First-principles data

Q: What does r2SCAN+rVV10 give for NaSn2Sb2 in R-3m, No. 166?
A: The density is 5.54 g/cm³, the energy above competing phases is 6 meV/atom, the cohesive energy is 2.93 eV/atom and the states at Fermi level is 0.45 per eV per atom.

Task: estimate the r2SCAN result for Ni8Zn3Si13 in R-3, No. 148.
Answer: volume 13.1 Å³ per atom

Task: estimate the r2SCAN result for TiNbB2 in Cmcm, No. 63.
Answer: formation energy -0.86 eV per atom

Task: estimate the r2SCAN+U+rVV10 result for K4Co7O14 in R3, No. 146.
Answer: formation energy -1.35 eV per atom